Computed values

Formula, Case, Theory, Remark, Oxygen-17 quadrupolar coupling C_Q [MHz]
"InGaZnO₄ (amorphous, quench rate = 270 K/ps)", "O atom (bonded to 2 In and 1 Ga; 1.74 Å from the defect) at interstitial H (charge -1; as a hydroxyl; nearest metals In at 2.5 Å, In at 2.5 Å, In at 2.8 Å, Zn at 2.8 Å and In at 3.0 Å)", LAK on r2SCAN geometries, "such values missed their lab check; a learned potential made the glass; metals trap two of the electrons, and in HSE06 such forms are almost never as stable as charge +1", -2.54